| Compound | Method | Remark | Result |
|---|---|---|---|
| Na4OI2 (001) (I4/mmm) grown on AgScSe2 (10-10) (P-3m1) | r2SCAN+rVV10 with HSE06 band edges | - | valence band lineup (Na4OI2 measured from AgScSe2) 0.108 eV; conduction band lineup (Na4OI2 measured from AgScSe2) 2.48 eV |
| Si (110) (Fd-3m) grown on RbPrSe2 (10-14) (R-3m) | r2SCAN+rVV10 with HSE06 band edges | 4f levels left out | valence band lineup (Si measured from RbPrSe2) 0.989 eV; conduction band lineup (Si measured from RbPrSe2) -0.410 eV |
| P-4m2 InGaP2(100) [zincblende (110)] on P4mm BaTiO3(110) | r2SCAN+rVV10 with HSE06 band edges | - | valence band lineup (InGaP2 measured from BaTiO3) 3.17 eV; conduction band lineup (InGaP2 measured from BaTiO3) 1.67 eV |
| KO (110) (Cmce) grown on HfO2 (101) (P42/nmc) | r2SCAN+rVV10 with HSE06 band edges | - | valence band lineup (KO measured from HfO2) 2.04 eV; conduction band lineup (KO measured from HfO2) -0.0239 eV |
| BaNiF6 (10-10) (R-3m) grown on Lu2Ti2O7 (100) (Fd-3m) | r2SCAN+rVV10 with HSE06 band edges | - | valence band lineup (BaNiF6 measured from Lu2Ti2O7) -2.24 eV; conduction band lineup (BaNiF6 measured from Lu2Ti2O7) -2.53 eV |
| XeF4 (10-2) (P21/c) grown on SnO2 (100) (P42/mnm) | r2SCAN+rVV10 with HSE06 band edges | - | valence band lineup (XeF4 measured from SnO2) -0.434 eV; conduction band lineup (XeF4 measured from SnO2) 1.36 eV |
| Pr2O2S (0001) (P-3m1) grown on CuInSe2 (101) (I-42d) | r2SCAN+rVV10 with HSE06 band edges | 4f levels left out | valence band lineup (Pr2O2S measured from CuInSe2) -0.883 eV; conduction band lineup (Pr2O2S measured from CuInSe2) 2.25 eV |
| Si (111) (Fd-3m) grown on AgGaSe2 (110) (I-42d) | r2SCAN+rVV10 with HSE06 band edges | - | valence band lineup (Si measured from AgGaSe2) 0.581 eV; conduction band lineup (Si measured from AgGaSe2) 0.308 eV |